DFT results

r²SCAN predicts that ZrSc3MgN5 (Cm) has a shear modulus μ of 158 GPa and a Young's modulus E of 377 GPa.
r²SCAN predicts that HfGa5ZnN7 (Cm) has a shear modulus μ of 86 GPa and a Young's modulus E of 221 GPa.
r²SCAN predicts that AuZn3LuO5 (R3m) has a shear modulus μ of 40 GPa and a Young's modulus E of 110 GPa.
r²SCAN gives Hf3YN4 (P63/mmc) a shear modulus μ of 161 GPa and a Young's modulus E of 396 GPa.